Relaxed structures from a DFT study of these cases:
- an O vacancy with added S near the interface of amorphous HfO2 on amorphous InGaZnO4
- an O vacancy near the interface of amorphous HfO2 on amorphous InGaZnO4

They can include metastable forms and reference structures, such as a clean host or a free molecule. Learned potentials proposed many of the starting structures, and made any amorphous part.

A periodic cell (Ga20Hf40In20O159SZn20, charge +6), relaxed in r2SCAN:
260
Lattice="11 0 0 0 11 0 0 0 26.3517" pbc="T T T"
O 7.877 0.963 0.042
O 6.022 8.348 0.104
In 1.703 9.247 0.224
O 5.184 0.049 0.429
O 4.364 5.614 0.441
Ga 0.816 4.308 0.706
O 3.397 8.179 0.676
O 10.281 5.495 0.796
In 9.504 2.118 0.896
Zn 5.183 1.984 0.997
O 0.212 7.852 1.173
O 7.62 9.718 1.542
Zn 6.965 7.483 1.594
In 1.821 1.02 1.829
O 7.138 5.403 1.752
In 4.798 9.532 1.765
O 0.715 10.224 1.83
In 9.682 9.479 1.884
Zn 7.241 0.562 1.995
O 0.701 2.827 1.976
O 1.794 5.364 1.954
O 3.589 2.155 2.122
Ga 8.985 5.47 2.18
In 3.641 6.52 2.184
O 6.578 2.368 2.349
O 8.746 7.401 2.36
O 9.183 3.632 2.637
Ga 0.686 6.756 2.589
O 9.223 0.838 2.659
O 3.179 10.486 2.691
Zn 2.814 3.744 2.81
O 5.315 7.735 2.755
Zn 6.157 4.15 2.935
O 2.046 7.76 3.289
O 5.779 10.852 3.316
O 4.428 4.784 3.422
Ga 1.672 9.619 3.5
Zn 4.216 1.001 3.616
O 10.416 5.888 3.648
Zn 8.131 2.398 3.809
In 0.001 3.77 3.805
O 10.38 9.235 3.949
O 1.214 0.663 4.01
O 1.892 3.969 4.541
In 9.136 7.554 4.543
In 10.216 0.344 4.557
In 5.851 7.293 4.688
Ga 6.853 10.393 4.668
O 7.521 6.052 4.824
O 7.354 8.71 4.936
O 6.791 3.313 4.952
O 3.923 6.661 5.11
O 8.192 0.626 5.208
O 2.458 9.618 5.234
O 3.819 1.94 5.324
O 10.08 2.636 5.295
In 3.621 4.604 5.44
In 2.143 0.637 5.925
Ga 3.089 8.058 5.9
Zn 5.575 2.149 5.952
Ga 7.245 4.718 6.04
O 5.949 0.069 6.194
O 0.088 10.673 6.403
O 9.843 7.53 6.531
O 4.837 8.456 6.69
Zn 0.343 8.778 6.698
Ga 10.746 3.139 6.932
O 5.608 5.088 6.899
Ga 7.611 0.662 7.012
O 1.818 7.585 7.082
O 1.158 1.935 7.316
O 8.462 4.796 7.421
O 0.201 4.867 7.371
Ga 4.904 10.137 7.408
O 3.123 4.559 7.519
O 6.728 2.17 7.614
Ga 9.809 6.075 7.596
Zn 5.672 7.01 7.635
O 3.232 10.818 7.668
Zn 1.78 5.915 7.945
O 8.634 10.592 8.032
In 10.594 0.33 8.322
O 9.774 2.333 8.346
Zn 2.424 2.881 8.278
Ga 4.76 4.509 8.579
O 7.18 7.367 8.789
O 0.733 9.517 8.79
In 7.928 3.352 8.949
O 5.906 10.506 8.88
O 4.153 2.767 9.164
O 4.628 6.36 9.183
Ga 2.466 10.184 9.216
Zn 5.65 1.42 9.342
In 7.652 9.278 9.288
O 10.295 6.703 9.361
O 6.259 4.364 9.752
O 1.996 6.594 9.924
O 1.39 3.537 10.017
Ga 0.012 8.324 10.035
O 1.947 0.695 10.122
O 3.799 9.174 10.098
O 7.319 1.881 10.401
Ga 3.612 7.356 10.367
O 10.182 0.631 10.519
In 10.623 2.631 10.459
O 9.21 4.093 10.454
In 6.523 6.269 10.456
O 9.367 9.027 10.599
Ga 9.66 5.778 10.849
Ga 1.664 5.127 10.968
In 3.099 2.281 11.053
O 4.796 1.025 11.217
O 6.859 9.687 11.261
Ga 5.033 10.185 11.279
O 1.164 8.867 11.369
Zn 0.768 10.886 11.428
In 8.289 0.412 11.547
O 3.203 4.447 11.64
O 8.207 6.511 11.65
O 4.867 6.798 11.811
Zn 6.157 2.551 11.941
O 0.16 5.557 11.954
In 8.541 8.455 12.478
O 9.981 2.237 12.728
O 2.024 2.082 12.752
Ga 4.371 5.212 12.753
O 4.388 9.435 12.833
O 7.079 1.291 13.038
O 5.556 3.888 13.167
Ga 1.247 8.691 13.216
O 0.861 10.607 13.299
S 9.071 3.226 13.398
O 2.035 6.913 13.444
O 8.699 10.38 13.353
Zn 5.431 7.916 13.479
O 10.462 7.922 13.629
O 7.223 7.954 13.949
O 9.981 4.341 13.978
Hf 0.205 6.077 13.996
Hf 1.763 1.155 14.401
O 4.347 5.793 14.532
Zn 10.2 10.32 14.46
Zn 4.311 10.068 14.59
Hf 7.418 0.754 14.869
O 8.78 2.595 14.854
O 1.892 8.815 15.047
Zn 8.033 6.933 15.25
O 3.373 0.505 15.332
Hf 5.434 4.178 15.351
O 7.265 5.099 15.39
Hf 2.987 7.139 15.373
O 6.149 2.28 15.49
O 4.667 8.345 15.507
O 1.45 5.647 15.617
O 0.898 2.408 15.707
O 9.874 6.115 15.742
O 0.608 10.896 15.73
O 5.921 10.701 15.804
O 9.043 0.264 15.865
O 3.638 3.179 15.906
Hf 8.988 4.349 16.139
Hf 4.692 1.448 16.631
Hf 10.544 1.249 16.911
O 7.519 7.696 16.946
Hf 1.103 9.393 16.968
Hf 5.976 9.034 17.14
O 10.611 8.026 17.243
Hf 1.992 3.311 17.261
O 10.763 4.058 17.296
O 2.276 7.578 17.262
O 5.52 4.349 17.421
Hf 0.476 6.184 17.405
O 8.249 4.597 17.903
O 5.089 7.397 18.022
O 10.496 10.501 17.998
O 5.938 1.423 18.151
O 3.481 2.211 18.236
O 2.379 10.219 18.169
O 1.034 1.837 18.341
O 9.256 1.877 18.316
Hf 6.608 5.972 18.295
Hf 8.941 8.549 18.348
O 1.978 5.042 18.406
O 7.51 9.958 18.371
O 4.93 9.916 18.629
Hf 3.467 8.412 19.107
O 10.513 5.908 19.218
Hf 5.231 3.186 19.276
Hf 9.83 3.697 19.268
O 8.047 7.051 19.343
Hf 2.557 0.728 19.695
O 1.554 7.739 19.709
Hf 6.227 0.167 19.839
Hf 9.703 0.343 19.753
O 5.759 5.226 19.853
O 9.901 8.956 20.033
O 6.796 2.458 20.288
O 4.507 1.204 20.382
Hf 1.353 5.707 20.364
O 8.574 4.612 20.46
O 0.546 0.11 20.58
O 0.43 3.941 20.614
O 2.918 9.865 20.607
O 4.171 7.512 20.714
O 9.718 2.127 20.769
O 4.066 3.759 20.807
O 8.068 10.996 20.811
Hf 9.202 6.475 21.012
Hf 0.722 9.064 21.151
O 2.24 1.929 21.332
O 5.951 9.83 21.495
Hf 4.603 5.64 21.696
O 0.109 6.878 21.704
Hf 0.387 2.204 21.925
Hf 7.534 3.511 21.86
O 7.955 7.712 21.929
O 2.469 5.817 21.986
O 6.462 5.14 22.338
Hf 4.131 9.146 22.324
Hf 4.086 2.269 22.357
Hf 7.874 9.67 22.428
O 2.047 8.573 22.615
O 10.11 9.482 22.56
O 3.978 0.153 22.838
O 8.882 5.409 22.814
O 6.111 2.375 22.904
O 5.038 7.309 23.124
O 4.102 4.225 23.231
O 0.58 0.757 23.439
O 8.681 2.789 23.362
O 0.404 3.37 23.519
Hf 1.496 6.841 23.492
Hf 7.209 6.636 23.611
O 8.503 10.981 23.993
O 7.203 8.677 24.114
O 3.239 2.063 24.302
Hf 9.638 4.348 24.45
Hf 10.377 10.353 24.409
O 6.108 0.225 24.534
O 3.928 9.197 24.518
Hf 7.23 1.948 24.642
O 0.046 5.943 24.59
O 2.921 6.248 24.714
Hf 4.104 0.178 24.877
O 5.87 5.77 24.921
O 0.591 8.533 24.894
Hf 1.178 1.99 25.005
Hf 3.95 4.266 25.206
O 8.495 6.27 25.206
Hf 4.551 7.342 25.34
O 5.539 2.988 25.718
O 8.188 3.547 25.717
Hf 7.25 9.952 25.781
O 10.779 0.723 25.926
O 10.719 3.243 25.909
Hf 10.146 7.213 25.887
O 9.28 9.164 25.914
O 2.211 3.622 26.024
O 2.347 0.314 26.08
Zn 6.764 4.75 26.324

A periodic cell (Ga20Hf40In20O159SZn20, charge +6), relaxed in r2SCAN:
260
Lattice="11 0 0 0 11 0 0 0 26.3517" pbc="T T T"
O 7.889 0.98 0.028
O 6.058 8.372 0.095
In 1.713 9.272 0.232
O 4.453 5.636 0.443
O 5.18 0.08 0.453
Ga 0.861 4.327 0.698
O 3.429 8.216 0.668
In 9.505 2.15 0.875
O 10.334 5.547 0.851
Zn 5.186 2.021 0.977
O 0.22 7.905 1.177
O 7.655 9.749 1.532
Zn 6.991 7.543 1.613
O 7.173 5.46 1.74
In 4.795 9.572 1.786
In 1.872 1.036 1.877
In 9.711 9.51 1.885
O 0.754 10.259 1.863
Zn 7.238 0.59 1.983
O 0.766 2.858 1.996
O 1.831 5.386 1.95
In 3.665 6.551 2.149
O 3.628 2.184 2.163
Ga 9.008 5.523 2.207
O 6.58 2.422 2.335
O 8.77 7.453 2.396
O 9.21 3.682 2.637
Ga 0.704 6.774 2.57
O 9.204 0.914 2.695
O 5.323 7.781 2.769
O 3.213 10.493 2.817
Zn 2.834 3.777 2.851
Zn 6.126 4.217 2.852
O 2.074 7.77 3.275
O 5.84 10.9 3.365
O 4.436 4.846 3.459
Ga 1.659 9.612 3.547
Zn 4.272 1.043 3.653
O 10.445 5.935 3.672
Zn 8.11 2.471 3.763
In 0.032 3.817 3.787
O 10.406 9.297 3.958
O 1.245 0.701 4.052
In 10.234 0.418 4.566
O 1.907 4.02 4.591
In 9.161 7.613 4.567
In 5.843 7.398 4.711
Ga 6.899 10.469 4.743
O 7.496 6.131 4.774
O 6.82 3.336 4.985
O 7.383 8.775 4.995
O 8.246 0.673 5.313
O 10.172 2.692 5.306
O 3.967 6.675 5.269
O 3.841 1.965 5.359
O 2.267 9.545 5.364
In 3.654 4.597 5.501
In 2.144 0.687 5.96
Zn 5.592 2.205 6.002
Ga 7.238 4.81 5.987
Ga 3.102 8.069 6.045
O 6.004 0.13 6.284
O 0.063 10.757 6.436
O 9.939 7.613 6.536
O 4.857 8.552 6.72
Zn 0.458 8.853 6.694
Ga 10.821 3.238 6.918
O 5.659 5.066 7.001
Ga 7.662 0.766 7.096
O 8.531 4.915 7.296
O 1.889 7.62 7.31
O 1.196 1.999 7.429
Ga 4.925 10.214 7.485
O 3.178 4.462 7.58
O 0.189 4.916 7.583
Zn 5.604 7.014 7.633
O 6.691 2.229 7.69
Ga 9.835 6.212 7.67
O 3.244 10.897 7.689
Zn 1.852 5.856 8.019
In 10.665 0.476 8.329
O 9.716 2.452 8.258
O 8.628 10.812 8.309
Zn 2.534 2.79 8.501
O 7.266 7.292 8.611
Ga 4.754 4.596 8.726
In 7.87 3.583 8.783
O 0.716 9.677 8.865
O 5.949 10.537 8.967
O 4.603 6.46 9.243
In 7.632 9.189 9.156
Ga 2.487 10.21 9.244
O 4.26 2.846 9.417
O 10.254 6.933 9.447
Zn 5.734 1.466 9.499
O 6.322 4.54 9.926
O 2.128 6.11 9.958
O 3.801 9.107 9.954
Ga 10.986 8.543 10.133
In 10.571 2.955 10.216
O 1.532 3.335 10.203
O 2.22 0.657 10.285
O 9.084 4.297 10.334
O 7.47 2.032 10.388
O 10.451 0.932 10.529
In 6.397 6.63 10.496
Ga 3.298 7.402 10.486
O 9.286 9.321 10.641
Ga 9.675 5.911 10.902
In 8.539 0.435 11.123
O 6.563 8.883 11.059
Ga 1.731 4.892 11.203
O 1.479 8.343 11.211
Ga 5.016 10.009 11.17
O 5.056 0.851 11.294
In 3.369 2.117 11.345
Zn 6.838 3.413 11.63
O 8.168 6.584 11.63
Zn 1.007 0.355 11.743
O 4.618 6.828 11.882
O 0.084 5.262 11.974
O 3.114 4.133 12.136
In 8.386 8.519 12.452
Ga 4.368 5.24 12.79
O 4.307 9.488 12.792
O 0.159 10.041 12.765
O 2.117 1.523 12.931
O 8.274 2.448 13.049
O 5.9 4.248 13.033
O 8.017 10.722 12.976
S 9.773 2.778 13.057
Ga 1.075 8.448 13.057
O 1.936 6.698 13.426
O 10.31 7.601 13.374
Zn 5.388 8.038 13.461
O 10.433 1.589 13.717
Hf 0.083 5.875 14.032
O 7.176 7.996 13.99
O 9.945 3.949 14.052
Zn 9.978 10.446 14.114
Zn 4.009 10.074 14.537
O 4.232 5.587 14.634
Hf 7.29 0.83 14.668
O 1.796 8.779 14.85
Hf 1.697 1.445 14.851
O 5.689 2.178 14.895
Hf 5.585 4.173 15.217
Zn 8.065 6.901 15.189
Hf 2.907 7.082 15.276
O 4.589 8.319 15.37
O 9.703 5.948 15.542
O 8.713 10.691 15.533
O 0.404 10.925 15.569
O 3.122 0.262 15.668
O 8.384 2.241 15.749
O 7.204 5.117 15.75
O 1.325 5.747 15.722
O 5.857 10.767 15.676
O 2.858 2.796 15.799
O 0.325 2.375 16.111
Hf 9.051 4.145 16.263
Hf 9.874 1.016 16.622
Hf 4.573 1.515 16.55
Hf 1.069 9.445 16.791
O 7.584 7.745 16.879
Hf 5.956 9.04 16.995
O 5.136 3.68 17.089
O 2.345 7.686 17.174
O 10.64 8.024 17.175
Hf 1.692 3.195 17.539
O 10.791 4.322 17.461
Hf 0.664 6.303 17.635
O 5.152 7.354 17.888
O 10.212 10.448 17.933
O 5.852 1.325 18.036
O 8.256 4.519 17.998
Hf 6.768 6.008 18.192
O 2.12 10.207 18.217
O 9.305 1.952 18.307
O 3.35 2.083 18.252
Hf 8.948 8.613 18.284
O 7.404 9.929 18.281
O 2.055 5.006 18.549
O 4.85 9.863 18.499
O 0.885 1.94 18.848
Hf 3.494 8.356 19.021
Hf 5.161 3.052 19.192
Hf 9.879 3.76 19.349
O 8.019 7.051 19.285
O 10.548 5.905 19.355
O 5.749 5.051 19.545
O 1.564 7.589 19.595
Hf 6.245 0.111 19.735
Hf 9.819 0.503 19.716
Hf 2.517 0.686 19.712
O 9.96 8.62 20.019
O 6.795 2.331 20.188
O 4.508 1.158 20.343
O 8.612 4.664 20.543
Hf 1.421 5.663 20.492
O 0.536 0.012 20.633
O 4.211 7.412 20.608
O 2.942 9.762 20.553
O 8.174 10.899 20.64
O 4.09 3.724 20.794
O 0.442 3.964 20.767
O 9.669 2.184 20.853
Hf 9.262 6.575 20.994
Hf 0.735 8.973 21.104
O 2.254 1.869 21.396
O 5.981 9.85 21.427
Hf 4.652 5.589 21.635
Hf 7.521 3.408 21.742
O 0.197 6.878 21.781
O 7.896 7.75 21.851
Hf 0.407 2.212 21.957
O 2.558 5.83 22.079
O 6.527 5.122 22.217
Hf 4.101 2.234 22.34
Hf 4.155 9.129 22.271
Hf 7.902 9.689 22.368
O 10.113 9.452 22.537
O 2.083 8.578 22.594
O 4.013 0.116 22.818
O 6.133 2.324 22.859
O 8.973 5.598 22.871
O 5.072 7.308 23.067
O 4.168 4.2 23.22
O 8.65 2.875 23.334
O 0.6 0.759 23.465
Hf 1.538 6.883 23.544
O 0.414 3.364 23.553
Hf 7.248 6.651 23.55
O 8.525 0.013 23.946
O 7.256 8.687 24.083
O 3.251 2.028 24.285
Hf 9.661 4.375 24.417
Hf 10.387 10.359 24.377
O 3.954 9.183 24.493
O 6.123 0.234 24.551
Hf 7.227 1.983 24.634
O 0.095 5.947 24.642
O 2.972 6.257 24.754
Hf 4.122 0.164 24.863
O 5.899 5.769 24.858
O 0.622 8.544 24.892
Hf 1.203 1.99 25.034
Hf 4.002 4.291 25.19
O 8.486 6.28 25.261
Hf 4.606 7.363 25.313
O 5.569 2.987 25.684
O 8.231 3.556 25.719
Hf 7.289 9.961 25.76
O 10.785 0.732 25.931
O 10.748 3.279 25.929
Hf 10.156 7.221 25.893
O 9.306 9.186 25.899
O 2.264 3.629 26.021
O 2.378 0.321 26.109
Zn 6.883 4.868 26.274

A periodic cell (Ga20Hf40In20O159SZn20, charge +5, net moment 1 μB), relaxed in r2SCAN:
260
Lattice="11 0 0 0 11 0 0 0 26.3517" pbc="T T T"
O 7.892 0.972 0.015
O 6.075 8.354 0.087
In 1.733 9.261 0.237
O 5.196 0.062 0.441
O 4.471 5.628 0.45
Ga 0.877 4.325 0.7
O 3.447 8.204 0.672
In 9.497 2.147 0.873
O 10.345 5.538 0.856
Zn 5.22 2.006 0.992
O 0.232 7.901 1.17
O 7.645 9.74 1.527
Zn 7.003 7.528 1.617
O 7.181 5.437 1.764
In 4.816 9.56 1.786
In 1.884 1.023 1.881
In 9.715 9.54 1.876
O 0.769 10.249 1.85
Zn 7.263 0.58 1.994
O 0.807 2.858 1.997
O 1.845 5.38 1.952
O 3.65 2.161 2.16
Ga 9.017 5.5 2.204
In 3.682 6.537 2.17
O 6.632 2.409 2.328
O 8.79 7.443 2.368
O 9.257 0.84 2.639
O 9.225 3.648 2.634
Ga 0.708 6.765 2.558
O 5.343 7.771 2.77
O 3.218 10.468 2.804
Zn 2.853 3.749 2.86
Zn 6.157 4.191 2.914
O 2.074 7.761 3.261
O 5.835 10.891 3.349
O 4.441 4.824 3.457
Ga 1.66 9.598 3.543
Zn 4.255 1.006 3.663
O 10.446 5.915 3.654
Zn 8.135 2.458 3.808
In 0.059 3.814 3.77
O 10.424 9.283 3.942
O 1.255 0.682 4.046
In 9.165 7.605 4.54
In 10.24 0.394 4.554
O 1.923 4.015 4.597
In 5.853 7.426 4.73
Ga 6.899 10.481 4.731
O 7.494 6.142 4.784
O 6.779 3.376 4.947
O 7.409 8.793 4.95
O 8.225 0.738 5.237
O 10.169 2.66 5.243
O 3.955 6.702 5.195
O 3.824 1.921 5.35
O 2.276 9.533 5.355
In 3.659 4.641 5.506
In 2.136 0.656 5.973
Zn 5.563 2.213 5.986
Ga 7.21 4.821 5.998
Ga 3.109 8.062 6.044
O 6.008 0.128 6.266
O 0.072 10.737 6.421
O 9.97 7.553 6.479
O 4.872 8.545 6.698
Zn 0.454 8.823 6.677
Ga 10.807 3.166 6.869
O 5.631 5.108 6.99
Ga 7.668 0.802 7.061
O 8.496 4.897 7.308
O 1.88 7.576 7.271
O 1.182 1.973 7.437
Ga 4.952 10.205 7.485
O 6.68 2.259 7.626
O 3.171 4.462 7.57
O 0.173 4.838 7.552
Ga 9.835 6.165 7.626
Zn 5.642 7.049 7.675
O 3.261 10.879 7.681
Zn 1.815 5.827 8.018
O 9.647 2.355 8.145
O 8.617 10.665 8.087
In 10.575 0.364 8.34
Zn 2.547 2.77 8.465
Ga 4.731 4.621 8.745
O 7.264 7.344 8.662
In 7.809 3.589 8.824
O 0.727 9.636 8.838
O 5.945 10.54 8.975
O 4.578 6.484 9.237
Ga 2.476 10.226 9.236
In 7.666 9.246 9.264
O 4.245 2.845 9.398
O 10.301 6.87 9.359
Zn 5.707 1.457 9.483
O 2.114 6.108 9.938
In 10.614 2.89 10.001
O 6.275 4.551 9.957
O 3.776 9.121 9.957
Ga 10.999 8.478 10.104
O 2.145 0.697 10.23
O 1.538 3.347 10.19
O 7.418 2.051 10.293
O 9.17 4.242 10.27
O 10.338 0.928 10.544
In 6.367 6.634 10.522
Ga 3.268 7.411 10.495
O 9.356 9.214 10.628
Ga 9.662 5.889 10.812
O 6.524 8.866 11.091
Ga 1.693 4.901 11.193
O 1.478 8.338 11.212
Ga 4.995 10.012 11.172
O 5.005 0.854 11.271
In 3.332 2.13 11.334
In 8.475 0.748 11.497
O 8.178 6.533 11.581
Zn 0.958 0.376 11.705
Zn 6.724 3.278 11.783
O 0.073 5.435 11.94
O 4.573 6.844 11.884
O 3.1 4.165 12.109
In 8.42 8.443 12.428
Ga 4.304 5.287 12.841
O 4.276 9.524 12.807
O 2.147 1.477 12.928
O 0.263 10.125 12.875
O 7.648 2.024 12.98
O 5.853 4.34 13.116
Ga 1.124 8.52 13.07
O 8.132 10.472 13.051
S 10.249 3.037 13.228
O 2.038 6.788 13.441
Zn 5.392 8.097 13.427
O 10.358 7.702 13.496
O 10.438 1.58 13.606
O 0.477 3.736 13.851
O 7.152 7.816 13.909
Hf 0.208 5.941 14.011
Zn 9.901 10.277 14.145
Hf 7.216 0.918 14.606
Zn 3.982 10.132 14.556
O 4.144 5.563 14.708
Hf 1.572 1.51 14.813
O 5.567 2.205 14.95
O 1.824 8.829 14.899
O 9.522 5.512 15.066
Zn 7.999 6.759 15.155
Hf 5.537 4.193 15.267
Hf 2.946 7.146 15.322
O 4.619 8.337 15.37
O 8.607 10.712 15.539
O 0.314 10.95 15.585
O 2.987 0.292 15.662
O 8.33 2.284 15.71
O 5.724 10.784 15.675
O 2.721 2.804 15.84
O 1.266 5.926 15.787
O 7.098 5.14 16.003
O 0.145 2.398 16.157
Hf 9.069 4.056 16.364
Hf 9.765 0.971 16.617
Hf 4.474 1.503 16.557
O 7.637 7.772 16.822
Hf 1.077 9.499 16.776
Hf 5.98 9.075 16.962
O 4.998 3.658 17.114
O 2.408 7.756 17.23
O 10.655 8.016 17.163
O 10.818 4.423 17.475
Hf 1.621 3.199 17.563
Hf 0.774 6.388 17.759
O 5.192 7.384 17.889
O 5.797 1.336 18.035
O 10.185 10.452 17.958
O 8.32 4.543 18.08
Hf 6.777 6.014 18.16
O 2.084 10.252 18.242
O 9.264 1.998 18.295
O 3.269 2.07 18.289
Hf 8.951 8.615 18.273
O 7.404 9.939 18.277
O 4.854 9.881 18.489
O 2.086 4.972 18.605
O 0.792 1.99 18.925
Hf 3.534 8.378 19.033
Hf 5.116 3.057 19.18
O 8.046 7.052 19.263
Hf 9.912 3.79 19.386
O 10.592 5.904 19.419
O 5.766 5.034 19.516
O 1.594 7.555 19.601
Hf 6.241 0.134 19.72
Hf 9.828 0.557 19.705
Hf 2.496 0.695 19.742
O 9.99 8.581 20.019
O 6.774 2.324 20.172
O 4.489 1.166 20.358
O 8.646 4.678 20.596
Hf 1.456 5.638 20.555
O 4.242 7.419 20.619
O 2.947 9.766 20.56
O 8.192 10.903 20.621
O 0.52 0.021 20.656
O 4.073 3.748 20.805
O 0.452 3.972 20.846
O 9.641 2.212 20.877
Hf 9.281 6.601 21.004
Hf 0.731 8.975 21.117
O 2.244 1.879 21.428
O 5.985 9.871 21.425
Hf 4.676 5.595 21.646
Hf 7.521 3.391 21.718
O 0.227 6.885 21.813
O 7.884 7.762 21.838
Hf 0.392 2.204 21.98
O 2.595 5.858 22.125
O 6.549 5.12 22.216
Hf 4.102 2.24 22.345
Hf 4.163 9.133 22.28
Hf 7.902 9.7 22.353
O 10.125 9.442 22.539
O 2.095 8.595 22.603
O 4.014 0.116 22.824
O 6.137 2.318 22.853
O 9.001 5.654 22.906
O 5.088 7.312 23.08
O 4.189 4.2 23.231
O 8.644 2.904 23.334
O 0.611 0.751 23.478
O 0.409 3.354 23.577
Hf 7.262 6.66 23.558
Hf 1.544 6.908 23.575
O 8.538 0.031 23.923
O 7.282 8.696 24.079
O 3.259 2.029 24.29
Hf 9.664 4.382 24.429
Hf 10.386 10.361 24.381
O 6.131 0.233 24.539
O 3.963 9.181 24.501
Hf 7.231 1.986 24.63
O 0.105 5.949 24.664
O 2.977 6.256 24.776
Hf 4.129 0.165 24.866
O 5.911 5.761 24.859
O 0.628 8.546 24.898
Hf 1.209 1.985 25.047
Hf 4.016 4.286 25.199
O 8.481 6.279 25.294
Hf 4.616 7.355 25.321
O 5.577 2.973 25.688
O 8.236 3.553 25.727
Hf 7.284 9.961 25.761
O 10.787 0.73 25.932
O 10.754 3.276 25.944
Hf 10.155 7.223 25.907
O 9.311 9.195 25.902
O 2.273 3.626 26.018
O 2.386 0.318 26.108
Zn 6.885 4.868 26.291
